Calculated properties

r2SCAN meta-GGA gives SmAu2Al2 (P4/nmm, No. 129) a width of the hyperbolic frequency range of 0.00 eV and an avg. Im ε_inter for λ from 800 to 2500 nm of 29.
r2SCAN meta-GGA gives La2MgAu3Zn4 (P-4m2, No. 115) an avg. Bader vol. (La) of 22.9 Å3, an avg. Bader vol. (Mg) of 7.2 Å3, an avg. Bader vol. (Au) of 27.8 Å3 and an avg. Bader vol. (Zn) of 18.2 Å3.